Simulation summary

Task: estimate the AM05 result for hexagonal Ti-Sn compound TiSn (P63/mmc).
Answer: volume 21.3 Å^3/atom

Task: estimate the r2SCAN result for rhombohedral platinum palladium silicide PtPd2Si4 (R-3m) (under 3 GPa pressure).
Answer: volume 15.6 Å^3/atom